First-principles data

We ran DD-RSH-CAM on Al(i) in zincblende ZnSe (remark: this charge state isn't settled) and found that its shortest Al–Se bond length, q = +3 is 2.37 Å.
When Al(i) in GeAsSe (space group Pnna) is calculated with DFT-HSE06, the shortest Al–Se bond length, q = +3 is 2.42 Å, the shortest Al–Se bond length, q = +1 is 2.47 Å and the shortest Al–Se bond length, q = -1 is 2.41 Å.
We ran DD-RSH-CAM on Al(Ge) in cristobalite-like GeSe2 (space group I-42d) and found that its shortest Al–Se bond length, q = +1 is 2.29 Å, its Al displacement from the ideal lattice site, charge state +1 is 0.74 Å, its shortest Al–Se bond length, q = -1 is 2.38 Å and its Al displacement from the ideal lattice site, charge state -1 is 0.00 Å.